Simulation summary

| formula | space group | system | method | remark | result |
|---|---|---|---|---|---|
| CdF6Li2Zn | R3, No. 146 | +2.4% axial strain along [11-20] at fixed cross-section | HSE06@PBE | - | computed direct gap Eg,dir 6.223 eV |
| K5NaTe3 | P-62m, No. 189 | - | PBEsol | - | computed direct gap Eg,dir 1.081 eV |
| CoCd | P-6m2 | - | PBE | - | computed band gap 0.0 eV |
| Cu4GaIn3O8 | P2/m, No. 10 | uniaxial strain ε = +1% along [100] | HSE06 | - | computed band gap 1.7 eV |
| CaO3Zr | P4mm, No. 99 | - | HSE06@PBE | - | computed direct gap Eg,dir 5.649 eV |
| InN2Sc | R-3m, No. 166 | uniaxial strain ε = -3% along [0001] | PBEsol | - | cell parameter a 3.270 Å; unit cell dimension c 15.08 Å; ρ_calc 6.696 g/cm3; mean nearest-neighbour (NN) spacing 2.250 Å; distance from scandium to the closest atom in its first coordination shell 2.231 Å; distance from Sc to its farthest first-shell neighbor 2.231 Å |
| AsInTb | P-6m2, No. 187 | - | MACE-MPA-0 (machine-learned potential) | without LO-TO splitting | top zone-centre optical mode 178 cm^-1 |
| C2Si9Sn | P3, No. 143 | +2% (0001) biaxial strain | HSE06@PBE | - | computed direct gap Eg,dir 1.789 eV |
| HfO10Zr4 | R-3m, No. 166 | under 5 GPa | r2SCAN | - | me* 0.91 m_e |
| AuNiSi4 | P4/mmm, No. 123 | under 3 GPa | r2SCAN | - | computed band gap 0.0 eV |
| AlC4SiTi6 | P-6m2, No. 187 | - | WC | - | heat of formation -0.9 eV atom⁻¹ |
| O2SnZn | P4mm, No. 99 | - | rev-vdW-DF2 | - | me* 0.34 m_e |